First-principles data

WP2 in C2/m, neutral P-on-W antisite, 36-atom cell; HSE06 hybrid DFT (remark: doubtful: the average over energy may be far from the value at the Fermi level itself, and can even change the other way); electronic DOS in a window of about ±0.4 eV centered on the Fermi energy 0.198 states/eV per atom
CaLa$_{2}$SbN in P4/mmm; HSEsol; electronic DOS in a window of about ±0.4 eV centered on the Fermi energy 0.520 states/eV per atom